Simulation summary

| formula | theory | remark | d-band centre of top-layer W with respect to E_F [eV] | d-band centre of top-layer Zn with respect to E_F [eV] |
|---|---|---|---|---|
| Zn/W(110) surface alloy with 0.25 ML Zn in the top layer | r2SCAN+rVV10 | the added element's arrangement is assumed | 0.06 | -6.69 |